DFT results

DFT-HSE06 gives Br1 Cl1 F4 Hf1 K2 [Cm] a theoretical band gap of 6.74 eV.

DFT-PBEsol gives cubic calcium fluoride (+1% biaxial strain in the (110) plane) a theoretical band gap of 7.16 eV. Measurements on unstrained CaF2 (Fm-3m) find a band gap of 12.1 eV.